Simulation summary

With r²SCAN ΔSCF on r²SCAN+rVV10 geometries, we obtain for a surface Hf atom (bonded to 6 O, and to C of the adsorbate; 1.4 Å below the adsorbate-free surface's top heavy atom) beside intact adsorbed Pt(MeCp)Me3 on bare ($\bar{1}$11) surface of monoclinic HfO$_{2}$ (surface coverage 0.76 nm⁻²) (remark: its lab check passed, but had no case like this; less sure for a transition metal in a compound) a Hf 4f7/2 binding energy shift relative to the substrate peak of 0.08 eV, an initial-state contribution to the Hf 4f7/2 core-level shift relative to the substrate peak of 0.10 eV and a final-state contribution to the Hf 4f7/2 core-level shift relative to the substrate peak of -0.02 eV.